Task: estimate the HSE06 on r2SCAN geometries result for a Zn atom (neighbours O at 1.88, 1.94, 2.05 and 2.06 Å; nearest metal Zn at 2.91 Å; 4.56 Å from the defect) at an O vacancy (charge +1; the missing O was bonded to 1 In and 2 Ga; nearest metals Ga at 1.7 Å, In at 2.2 Å, Ga at 2.5 Å, Zn at 3.0 Å and Ga at 3.5 Å) in low-density amorphous InGaZnO4 (5.53 g/cm³) (remark: a learned potential made the glass; it may ionize in a larger cell; this form is never the stable one in HSE06).
Answer: local s spin magnetization inside the PAW sphere 0.005 electrons, n_p↑ − n_p↓ within the atomic PAW sphere 0.004 electrons and n_d↑ − n_d↓ in the atom's PAW sphere 0.000 electrons